{"formula": "dehydrated amorphous SiO2 surface exposing strained silicon atoms and bearing 1.4 free OH groups per square nanometer", "case": "surface Si atom (bonded to 4 O, and to O of the adsorbate; 1.5 Å below the adsorbate-free surface's top heavy atom) beside intact adsorbed HCOOH, coverage 0.69 per nm²", "xc": "r²SCAN on r²SCAN+rVV10 geometries", "remark": "one small patch, and a learned potential made the glass; the surface is metastable, as it has a lower form; at best metastable, as a reacted form is lower", "net Bader charge of the silicon atom in the ground state [e]": 3.22, "q_Bader(Si) with the core hole (hole charge included) [e]": 3.34}